DFT results

Crystal & Symmetry & Case & Theory & Result \\
\hline
ZrNb$_{2}$CN$_{2}$ & P$\bar{3}$m1 & (10$\bar{1}$0) surface plane, film 8.2 angstroms in thickness & DFT (r2SCAN) & mean distance to the nearest neighbour 2.100 Å; distance between the film's outermost nuclei 6.840 Å; shortest distance between two atoms 2.018 Å \\
ZrTa$_{2}$WC$_{4}$ & R3m & (11$\bar{2}$0) surface plane, film 6.3 angstroms in thickness & DFT (r2SCAN) & mean distance to the nearest neighbour 2.092 Å; distance between the film's outermost nuclei 4.795 Å; shortest distance between two atoms 2.002 Å \\
V$_{2}$Mo$_{2}$C$_{3}$ & C2/m & (001) surface plane, film 5.1 angstroms in thickness & DFT (r2SCAN) & mean distance to the nearest neighbour 2.004 Å; distance between the film's outermost nuclei 3.421 Å; shortest distance between two atoms 1.954 Å \\
Ag2HgSiS3Se & Cm & (010) surface, 3.9 Å film & hybrid DFT (HSE06) & mean distance to the nearest neighbour 2.254 Å; distance between the film's outermost nuclei 3.721 Å; shortest distance between two atoms 2.066 Å \\
CuAl2-type iron digermanide & - & (100) surface plane, film 8.7 angstroms in thickness & DFT (r2SCAN) & mean distance to the nearest neighbour 2.449 Å; distance between the film's outermost nuclei 7.873 Å; shortest distance between two atoms 2.431 Å \\
ordered W$_{0.5}$Mo$_{0.5}$Pd$_{2}$ & P4/mmm & (110) surface plane, film 7.7 angstroms in thickness & DFT (r2SCAN) & mean distance to the nearest neighbour 2.634 Å; distance between the film's outermost nuclei 5.923 Å; shortest distance between two atoms 2.554 Å \\
La$_{6}$GeTe$_{5}$ & C2/m & (010) surface plane, film 13.5 angstroms in thickness & DFT (r2SCAN) & mean distance to the nearest neighbour 3.104 Å; distance between the film's outermost nuclei 11.68 Å; shortest distance between two atoms 2.928 Å \\
Ga$_{3}$Al$_{2}$N$_{2}$P$_{3}$ & I$\bar{4}$m2 & (100) surface plane, film 7.2 angstroms in thickness & DFT (r2SCAN) & mean distance to the nearest neighbour 2.067 Å; distance between the film's outermost nuclei 6.088 Å; shortest distance between two atoms 1.858 Å \\
Ru$_{4}$RhPt$_{3}$ & P4mm & (110) surface plane, film 7.6 angstroms in thickness & DFT (r2SCAN) & mean distance to the nearest neighbour 2.575 Å; distance between the film's outermost nuclei 5.778 Å; shortest distance between two atoms 2.494 Å \\
TiNbMo$_{4}$Ru$_{2}$ & R$\bar{3}$m & (11$\bar{2}$0) surface plane, film 8.8 angstroms in thickness & DFT (r2SCAN) & mean distance to the nearest neighbour 2.609 Å; distance between the film's outermost nuclei 6.717 Å; shortest distance between two atoms 2.559 Å \\
MoCo$_{2}$ & - & (001) thin film, ~8 Å slab cut parallel to {0001} of the hexagonal parent structure, with Al occupying the outermost Co sites & DFT (PBEsol) & mean distance to the nearest neighbour 2.488 Å; height between the outermost atoms 7.713 Å; distance from a replaced site to the nearest atom of the rest of the film 2.597 Å \\
PtPd$_{4}$Bi & - & (010) thin film, slab thickness of about 8 Å, indexed in the ordered cell, Pd atoms nearest the surface replaced with Au & DFT (PBEsol) & mean distance to the nearest neighbour 2.789 Å; height between the outermost atoms 7.366 Å; distance from a replaced site to the nearest atom of the rest of the film 2.810 Å \\
Rh$_{3}$Ni & Pm$\bar{3}$m & (111) surface plane, film 8.6 angstroms in thickness & DFT (PBEsol) & mean distance to the nearest neighbour 2.588 Å; distance between the film's outermost nuclei 6.382 Å; shortest distance between two atoms 2.572 Å \\
monoclinic gallium telluride & C2/m & 2D sheet, 2L & r2SCAN+D3(BJ) & mean distance to the nearest neighbour 2.539 Å; height between the outermost atoms 13.00 Å; mean spacing of the layers 7.619 Å \\
Ba$_{2}$SrIn & I$\bar{4}$ & (110) surface plane, film 10.0 angstroms in thickness & DFT (PBEsol) & mean distance to the nearest neighbour 3.401 Å; distance between the film's outermost nuclei 9.000 Å; shortest distance between two atoms 3.304 Å \\
MoRh2 & Pnma & (100) surface, 7.1 Å film & DFT (r2SCAN) & mean distance to the nearest neighbour 2.617 Å; distance between the film's outermost nuclei 5.402 Å; shortest distance between two atoms 2.567 Å \\
Y$_{3}$CoTe & P2$_{1}$/m & (110) surface plane, film 13.8 angstroms in thickness & DFT (PBEsol) & mean distance to the nearest neighbour 2.739 Å; distance between the film's outermost nuclei 13.14 Å; shortest distance between two atoms 2.338 Å \\
Hg$_{2}$NbF$_{6}$ & P$\bar{3}$1m & (10$\bar{1}$0) surface plane, film 8.7 angstroms in thickness & DFT (r2SCAN) & mean distance to the nearest neighbour 2.098 Å; distance between the film's outermost nuclei 7.189 Å; shortest distance between two atoms 1.900 Å \\
Mn2Co2SiGe & P-6m2 & (11-20) surface, 4.0 Å film & DFT (PBEsol) & mean distance to the nearest neighbour 2.427 Å; distance between the film's outermost nuclei 2.469 Å; shortest distance between two atoms 2.374 Å \\
BaPdCuSb2 & P4/nmm & (100) surface, 4.7 Å film & DFT (r2SCAN) & mean distance to the nearest neighbour 2.710 Å; distance between the film's outermost nuclei 2.672 Å; shortest distance between two atoms 2.543 Å \\
Mg$_{2}$PbS$_{3}$ & P$\bar{3}$m1 & (11$\bar{2}$0) surface plane, film 3.8 angstroms in thickness & hybrid DFT (HSE06) & mean distance to the nearest neighbour 2.449 Å; distance between the film's outermost nuclei 2.057 Å; shortest distance between two atoms 2.407 Å \\
Co$_{2}$ZrGe$_{2}$ & I4/mmm & (100) surface plane, film 3.8 angstroms in thickness & DFT (r2SCAN) & mean distance to the nearest neighbour 2.307 Å; distance between the film's outermost nuclei 2.926 Å; shortest distance between two atoms 2.270 Å \\
YAuCuIn & - & (110) film, about 10 Å thick, with Ag for the outermost Au & DFT (PBEsol) & mean distance to the nearest neighbour 2.788 Å; height between the outermost atoms 8.218 Å; distance from a replaced site to the nearest atom of the rest of the film 2.738 Å \\
Mg$_{4}$La$_{5}$Al & P4/mmm & (110) surface plane, film 8.2 angstroms in thickness & DFT (r2SCAN) & mean distance to the nearest neighbour 3.305 Å; distance between the film's outermost nuclei 5.630 Å; shortest distance between two atoms 3.102 Å \\